First-principles data

When the gas-phase dissociative ionization e⁻ + SiEtCl2 → SiEtCl + Cl⁺ + 2 e⁻ is calculated with ωB97M-V//ωB97X-D3(BJ) (remark: not checked against measurements), the Eth (thermochemical, 0 K) is 16.27 eV.
When cyclo[SiSiSi]* on Ru(0001) is calculated with optB88-vdW//rev-vdW-DF2 (remark: the same calculation in rev-vdW-DF2 missed its lab check; an adsorbate's atoms are at most weakly bonded to each other), the ΔE_form (ref. SiH4(g) and H2(g)) is -3.30 eV.
We ran r²SCAN ΔSCF on r²SCAN+rVV10 geometries on a C atom (bonded to 3 H and C; C-C 1.53 Å; one of 2 alike) of gaseous N,N'-diisopropyl-N'',N''-dimethylguanidine (Hguan) (isolated molecule) and found that its C 1s BE (vs. E_vac, one-point calibration to experiment) is 290.35 eV, its C 1s binding energy shift relative to C bonded to 4 H in gas-phase CH4 is -0.49 eV, its initial-state contribution to the C 1s core-level shift relative to C bonded to 4 H in gas-phase CH4 is 0.33 eV and its final-state contribution to the C 1s core-level shift relative to C bonded to 4 H in gas-phase CH4 is -0.82 eV.
We ran DFT (PBEsol) on chemical (antisite) disorder in tetragonal Ru2Al3 (I4/mmm, tetragonal) (long-range order parameter S = 0.00, with 1 fully ordered and 0 fully disordered) (remark: run without spin, though such a defect may be magnetic; the lattice partly rebuilt itself on relaxing; a cell changed shape, which a film might not allow) and found that its DOS at EF is 0.54 states/(eV atom) and its energy per atom relative to the perfect crystal is 0.320 eV atom⁻¹.
When an ordered monolayer of the thiol C8H18S (R-SH → RS* + ½ H2, R = octyl) on clean copper (100) surface (molecules packed at 3.94 per nm², 1 to a cell) is calculated with rev-vdW-DF2 (remark: not checked against measurements; without the metal adatoms that real thiolates bind), the monolayer formation energy per molecule from the uncoated substrate and the vapor (negative values favorable) is -2.06 eV and the areal reaction energy ΔE/A (uncoated surface and gas as reference, ΔE < 0 favorable) is -8.1 eV/nm².
When gaseous SnH3(SiH3) (name: trihydrido(silyl)tin) is calculated with ωB97M-V//ωB97X-D3(BJ) (remark: not checked against measurements), the VIE is 10.13 eV and the adiabatic IP is 9.13 eV.
We ran r²SCAN with HSE06 band edges on Re incorporated on the Si sublattice (Re_{Si}) in β-silicon nitride and found that its ZPL energy for electron capture by the +1 charge state is 3.43 eV, its reorganization energy for electron capture by the q = +1 defect is 0.56 eV, its average phonon energy ⟨ħω⟩ for electron trapping at a defect of charge +1 is 104 meV, its lower bound on the electron–phonon coupling strength (Huang–Rhys S) for electron capture at defect charge +1 is 5.4, its classical nonradiative multiphonon (NMP) barrier for electron capture in charge state +1 is 3.66 eV and its FWHM at room temperature of the luminescence from electron capture by a centre of charge +1 is 0.58 eV.
We ran optB88-vdW//rev-vdW-DF2 on the decomposition of adsorbed MoI to Mo and I adatoms on Mo(110) precovered with 8.0 × 10¹⁴ O atoms/cm² (1.12 nm² of surface per periodic cell) (remark: the same calculation in rev-vdW-DF2 missed its lab check on clean surfaces' barriers; the layer rearranges into a higher form than its reference, and a lower one may exist; the barrier may be too high, as the path starts above the reactants' lowest state) and found that its energy barrier for the surface reaction from the adsorbed initial state is 0.99 eV and its reverse activation energy relative to the separately adsorbed products is 0.63 eV.
We ran PBE0-D3(BJ) on the gas-phase reaction AsH2Ph → AsH + C6H6 (remark: not checked against measurements) and found that its reaction enthalpy change, ΔH_rxn (298 K) is 127.1 kJ mol⁻¹ and its entropy change of the reaction at 298 K and 1 bar is 124 J/(mol K).
We ran r2SCAN meta-GGA on substitutional hydrogen on an oxygen site, H_O, in amorphous indium gallium zinc oxide (In:Ga:Zn = 5:1:3) (charge 0, H coordinated to In at 1.85 Å, nearest-neighbour O of H at 2.59 Å) (remark: a learned potential made the glass) and found that its Bader charge of the hydrogen atom is -0.45 e.
We ran scalar-relativistic CCSD(T) on the Tc–Hg pair (neutral atoms, isolated) (different orbitals for different spins, lowest state found) (remark: unlike r2SCAN's) and found that its Nα − Nβ at R = 2 Å is 3.
We ran r²SCAN+rVV10 on polar orthorhombic (Pca21) HfO2 with Cd on 9.38% of the cation sites and compensating vacancies on 4.69% of the O sites (stress-free, one quasi-random Hf29Cd3O61 cell, single domain, axis 1 the long one and 3 along the polarization as counted from fluorite) (remark: not checked against measurements) and found that its elastic stiffness C11 is 347 GPa, its elastic stiffness C22 is 366 GPa, its elastic stiffness C33 is 368 GPa, its elastic stiffness C23 is 131 GPa, its elastic stiffness C13 is 126 GPa and its elastic stiffness C12 is 156 GPa.